{"compound": "InGaSSe", "space_group": "No. 12", "system": "neutral Ga vacancy defect (VGa), 24-atom simulation cell", "method": "r²SCAN+D3(BJ)", "avg. 1NN radial relaxation around the defect (+ outward, − inward) [Å]": 0.328, "greatest distance moved by any host atom [Å]": 0.826}
{"compound": "Nb7V", "space_group": "No. 139", "system": "neutral Nb vacancy defect (Va_Nb) (next to 12 Nb and 2 V), 32-atom simulation cell", "method": "r²SCAN", "remark": "doubtful: the result may have an error that comes from the set-up or the analysis", "avg. 1NN radial relaxation around the defect (+ outward, − inward) [Å]": -0.013}
{"compound": "ordered In0.75Ga0.25Se", "space_group": "No. 160", "system": "neutral Ga vacancy defect (VGa), 32-atom simulation cell", "method": "rVV10", "avg. 1NN radial relaxation around the defect (+ outward, − inward) [Å]": -0.514, "greatest distance moved by any host atom [Å]": 1.191}
{"compound": "Y5SiSe5", "space_group": "P-1", "system": "neutral Y vacancy (site 3 of 3), 33-atom cell", "method": "r²SCAN", "avg. 1NN radial relaxation around the defect (+ outward, − inward) [Å]": 0.051, "greatest distance moved by any host atom [Å]": 0.134}
{"compound": "Heusler NbCo2Al", "space_group": "Fm-3m", "system": "neutral Nb vacancy, 32-atom cell", "method": "PBEsol", "avg. 1NN radial relaxation around the defect (+ outward, − inward) [Å]": 0.052, "greatest distance moved by any host atom [Å]": 0.074}
{"compound": "Ga6As5Sb", "space_group": "No. 25", "system": "neutral As vacancy defect (VAs) (site 2 of 3), 24-atom simulation cell", "method": "r²SCAN", "avg. 1NN radial relaxation around the defect (+ outward, − inward) [Å]": -0.223, "greatest distance moved by any host atom [Å]": 0.629}
{"compound": "BaIrPdIn2", "space_group": "No. 129", "system": "neutral In-on-Ir antisite defect (InIr), 30-atom simulation cell", "method": "r²SCAN", "avg. 1NN radial relaxation around the defect (+ outward, − inward) [Å]": 0.218, "greatest distance moved by any host atom [Å]": 0.395}
{"compound": "Sc5Ir3", "space_group": "No. 2", "system": "neutral Ir vacancy defect (VIr) (9-fold site), 32-atom simulation cell", "method": "r²SCAN", "avg. 1NN radial relaxation around the defect (+ outward, − inward) [Å]": 0.069, "greatest distance moved by any host atom [Å]": 0.208}
{"compound": "SrAgCrSe3", "space_group": "P21/m", "system": "neutral Cr vacancy, 24-atom cell", "method": "r²SCAN", "avg. 1NN radial relaxation around the defect (+ outward, − inward) [Å]": 0.241, "greatest distance moved by any host atom [Å]": 1.094}
{"compound": "HfZr4C4", "space_group": "No. 87", "system": "neutral C vacancy defect (VC), 36-atom simulation cell", "method": "r²SCAN", "avg. 1NN radial relaxation around the defect (+ outward, − inward) [Å]": 0.086, "greatest distance moved by any host atom [Å]": 0.094}
{"compound": "Cs3As", "space_group": "No. 185", "system": "neutral Cs vacancy defect (VCs) (next to 3 As and 9 Cs), 24-atom simulation cell", "method": "r²SCAN", "avg. 1NN radial relaxation around the defect (+ outward, − inward) [Å]": -0.082, "greatest distance moved by any host atom [Å]": 0.656}
{"compound": "Cr4InGeC2", "space_group": "No. 187", "system": "neutral Ge vacancy defect (VGe), 32-atom simulation cell", "method": "r²SCAN", "avg. 1NN radial relaxation around the defect (+ outward, − inward) [Å]": 0.004, "greatest distance moved by any host atom [Å]": 0.087}
{"compound": "Zr3Pd2Zn7", "space_group": "No. 12", "system": "neutral Zr vacancy defect (VZr) (15-fold site), 36-atom simulation cell", "method": "r²SCAN", "avg. 1NN radial relaxation around the defect (+ outward, − inward) [Å]": 0.006, "greatest distance moved by any host atom [Å]": 0.300}
{"compound": "ZrTiGe2Te2", "space_group": "No. 99", "system": "neutral Zr-on-Ti antisite defect (ZrTi), 24-atom simulation cell", "method": "PBEsol", "avg. 1NN radial relaxation around the defect (+ outward, − inward) [Å]": 0.044, "greatest distance moved by any host atom [Å]": 0.054}
{"compound": "LaPdHg", "space_group": "No. 157", "system": "neutral Hg-on-Pd antisite defect (HgPd) (next to 6 Hg and 3 La), 27-atom simulation cell", "method": "r²SCAN", "avg. 1NN radial relaxation around the defect (+ outward, − inward) [Å]": 0.084, "greatest distance moved by any host atom [Å]": 0.116}
{"compound": "GaAl2PSb2", "space_group": "No. 8", "system": "neutral Sb-on-P antisite defect (SbP), 30-atom simulation cell", "method": "r²SCAN", "avg. 1NN radial relaxation around the defect (+ outward, − inward) [Å]": 0.211, "greatest distance moved by any host atom [Å]": 0.216}
{"compound": "Sn5Ge4Si7", "space_group": "Pm", "system": "neutral Ge vacancy (site 3 of 4), 32-atom cell", "method": "r²SCAN", "avg. 1NN radial relaxation around the defect (+ outward, − inward) [Å]": -0.503, "greatest distance moved by any host atom [Å]": 2.022}
{"compound": "Ge2Sb4STe7", "space_group": "No. 8", "system": "neutral Te vacancy defect (VTe) (site 3 of 7), 42-atom simulation cell", "method": "rVV10", "avg. 1NN radial relaxation around the defect (+ outward, − inward) [Å]": -0.165, "greatest distance moved by any host atom [Å]": 0.650}
{"compound": "NaCaLaF6", "space_group": "No. 143", "system": "neutral F vacancy defect (VF) (next to 1 Ca, 8 F, 2 La and 1 Na), 27-atom simulation cell", "method": "HSE06", "avg. 1NN radial relaxation around the defect (+ outward, − inward) [Å]": -0.006, "greatest distance moved by any host atom [Å]": 0.061}
{"compound": "TlAlI4", "space_group": "No. 14", "system": "neutral I vacancy defect (VI) (site 4 of 4), 24-atom simulation cell", "method": "HSE06", "avg. 1NN radial relaxation around the defect (+ outward, − inward) [Å]": -0.222, "greatest distance moved by any host atom [Å]": 0.895}
{"compound": "ordered Zr0.5Ti0.5N", "space_group": "No. 99", "system": "neutral Zr-on-Ti antisite defect (ZrTi) (site 3 of 3), 48-atom simulation cell", "method": "r²SCAN", "avg. 1NN radial relaxation around the defect (+ outward, − inward) [Å]": 0.052, "greatest distance moved by any host atom [Å]": 0.055}
{"compound": "ordered Ge0.8Si0.2", "space_group": "No. 8", "system": "neutral Ge vacancy defect (VGe) (site 5 of 8), 50-atom simulation cell", "method": "r²SCAN", "avg. 1NN radial relaxation around the defect (+ outward, − inward) [Å]": -0.301, "greatest distance moved by any host atom [Å]": 0.394}
{"compound": "PtPdAgB", "space_group": "No. 160", "system": "neutral B vacancy defect (VB), 28-atom simulation cell", "method": "r²SCAN", "avg. 1NN radial relaxation around the defect (+ outward, − inward) [Å]": -0.039, "greatest distance moved by any host atom [Å]": 0.132}
{"compound": "PtCu3", "space_group": "No. 12", "system": "neutral Cu vacancy defect (VCu) (site 3 of 3), 32-atom simulation cell", "method": "r²SCAN", "avg. 1NN radial relaxation around the defect (+ outward, − inward) [Å]": -0.025, "greatest distance moved by any host atom [Å]": 0.030}
{"compound": "Zr2Nb", "space_group": "No. 129", "system": "neutral Zr-on-Nb antisite defect (ZrNb), 24-atom simulation cell", "method": "r²SCAN", "avg. 1NN radial relaxation around the defect (+ outward, − inward) [Å]": 0.039, "greatest distance moved by any host atom [Å]": 0.069}
{"compound": "InAlP2", "space_group": "P-4m2", "system": "neutral P-on-In antisite, 32-atom cell", "method": "r²SCAN", "avg. 1NN radial relaxation around the defect (+ outward, − inward) [Å]": -0.090, "greatest distance moved by any host atom [Å]": 0.098}
{"compound": "Ca5MnSe6", "space_group": "No. 12", "system": "neutral Ca vacancy defect (VCa) (site 1 of 3), 36-atom simulation cell", "method": "r²SCAN", "avg. 1NN radial relaxation around the defect (+ outward, − inward) [Å]": 0.118, "greatest distance moved by any host atom [Å]": 0.309}
{"compound": "BaSrAg2Zn2", "space_group": "No. 164", "system": "neutral Ag vacancy defect (VAg), 24-atom simulation cell", "method": "r²SCAN", "avg. 1NN radial relaxation around the defect (+ outward, − inward) [Å]": 0.074, "greatest distance moved by any host atom [Å]": 0.076}
{"compound": "ZrNiAuAl", "space_group": "No. 187", "system": "neutral Au vacancy defect (VAu), 32-atom simulation cell", "method": "r²SCAN", "avg. 1NN radial relaxation around the defect (+ outward, − inward) [Å]": -0.070, "greatest distance moved by any host atom [Å]": 0.193}
{"compound": "CdSb2O6", "space_group": "No. 162", "system": "neutral Sb vacancy defect (VSb), 27-atom simulation cell", "method": "PBEsol", "avg. 1NN radial relaxation around the defect (+ outward, − inward) [Å]": -0.054, "greatest distance moved by any host atom [Å]": 0.313}
{"compound": "Nb5C2", "space_group": "P-1", "system": "neutral Nb vacancy (site 1 of 3), 28-atom cell", "method": "r²SCAN", "avg. 1NN radial relaxation around the defect (+ outward, − inward) [Å]": -0.055, "greatest distance moved by any host atom [Å]": 0.090}
{"compound": "WV3SeTe7", "space_group": "No. 8", "system": "neutral Te vacancy defect (Va_Te) (site 5 of 7), 36-atom simulation cell", "method": "r²SCAN+rVV10", "avg. 1NN radial relaxation around the defect (+ outward, − inward) [Å]": 0.317, "greatest distance moved by any host atom [Å]": 1.299}